DFT results

At the r2SCAN+rVV10 with HSE06 band edges level, the thorium oxyselenide (001)/zirconium dichloride (0001) heterointerface shows a valence band offset of the film with respect to the substrate of -1.32 eV and a conduction band offset of the film with respect to the substrate of -1.38 eV.
At the r2SCAN+rVV10 with dielectric-dependent hybrid r2SCAN band edges level, the zinc silicon arsenide (110)/gallium phosphide (110) heterointerface (remark: not checked against measurements) shows a valence band offset of the film with respect to the substrate of 0.39 eV and a conduction band offset of the film with respect to the substrate of -0.14 eV.
According to r2SCAN+rVV10 with HSE06 band edges, the tristrontium silicate (100)/trigonal lanthanum oxide (0001) heterointerface has a valence band offset of the film with respect to the substrate of 0.71 eV and a conduction band offset of the film with respect to the substrate of 1.05 eV.
At the r2SCAN+rVV10 with HSE06 band edges level, Cc Ga2Se3(010) on F-43m SiC(110) shows a valence band offset of the film with respect to the substrate of 0.11 eV and a conduction band offset of the film with respect to the substrate of -0.06 eV.
According to HSE06, the cubic cadmium selenide (100)/cadmium tin arsenide (100) heterointerface, fit 3 (remark: not checked against measurements) has a valence band offset of the film with respect to the substrate of -1.28 eV and a conduction band offset of the film with respect to the substrate of -0.08 eV.
At the r2SCAN+rVV10 with HSE06 band edges level, the lead sulfide (110)/yttrium oxide (110) heterointerface shows a valence band offset of the film with respect to the substrate of 2.30 eV.
At the r2SCAN+rVV10 with HSE06 band edges level, the cubic germanium telluride (110)/magnesium phosphide (110) heterointerface shows a valence band offset of the film with respect to the substrate of 1.71 eV and a conduction band offset of the film with respect to the substrate of -0.24 eV.
At the r2SCAN+rVV10 with HSE06 band edges level, the sodium lutetium sulfide (10-11)/hexagonal cadmium sulfide (11-20) heterointerface shows a valence band offset of the film with respect to the substrate of -0.13 eV and a conduction band offset of the film with respect to the substrate of 0.92 eV.
According to r2SCAN+rVV10 with HSE06 band edges, the magnesium niobate (110)/CaZnF4 (001) heterointerface has a valence band offset of the film with respect to the substrate of 1.72 eV and a conduction band offset of the film with respect to the substrate of -0.92 eV.
At the r2SCAN+rVV10 with HSE06 band edges level, the hexagonal molybdenum ditelluride (0001)/lead selenide (100) heterointerface shows a valence band offset of the film with respect to the substrate of -0.63 eV.
At the r2SCAN+rVV10 with dielectric-dependent hybrid r2SCAN band edges level, the zinc tin phosphide (101)/cadmium silicon arsenide (101) heterointerface, fit 2 (remark: not checked against measurements) shows a valence band offset of the film with respect to the substrate of -0.15 eV and a conduction band offset of the film with respect to the substrate of 0.09 eV.
According to r2SCAN+rVV10 with HSE06 band edges, the calcium tungstate (112)/hexagonal cadmium sulfide (11-20) heterointerface has a valence band offset of the film with respect to the substrate of -2.02 eV and a conduction band offset of the film with respect to the substrate of 1.37 eV.
At the r2SCAN+rVV10 with HSE06 band edges level, the molybdenum diselenide (0001)/La2GeI2 (0001) heterointerface shows a valence band offset of the film with respect to the substrate of -0.33 eV and a conduction band offset of the film with respect to the substrate of 0.43 eV.
According to r2SCAN+rVV10 with HSE06 band edges, Fm-3m NaH(100) on I4/mmm Ba2HfS4(001) has a valence band offset of the film with respect to the substrate of -0.21 eV and a conduction band offset of the film with respect to the substrate of 3.06 eV.
According to r2SCAN+rVV10 with HSE06 band edges, the cubic lanthanum aluminate (110)/calcium pyroniobate (110) heterointerface has a valence band offset of the film with respect to the substrate of -0.52 eV and a conduction band offset of the film with respect to the substrate of 1.42 eV.
According to r2SCAN+rVV10 with HSE06 band edges, P42/mnm ZnSb2O6(101) on Pnma Sr2Si(100) has a valence band offset of the film with respect to the substrate of -2.97 eV and a conduction band offset of the film with respect to the substrate of -0.95 eV.